Simulation summary

Crystal  Space group  Theory  Remark  Result  expt.
LaB6 (lanthanum hexaboride)  Pm-3m  r2SCAN  metallic, and in good metals electrons carry most of the heat  electronic thermal conductivity by Wiedemann Franz at 300 K 100 W/(m K); bulk over shear modulus 1.29; longitudinal sound speed 8.82 km/s; transverse sound speed 5.44 km/s; mean sound speed 6.00 km/s; Debye temperature 823 K; minimum lattice thermal conductivity 2.3 W/(m K)  Debye temperature = 404 K (298 K, from elastic constants)
TlCu(SO4)2  P-3  r2SCAN  -  mean electron mass 7.30 m_e  -
Co3GaN  Pm-3m  r2SCAN  -  interband ε2 (3 eV) 11; interband ε2 (5 eV) 17  -
La2Zn7In  P-4m2  r2SCAN  -  permittivity at 633 nm (ε1) -2.2; permittivity at 633 nm (ε2) 19  -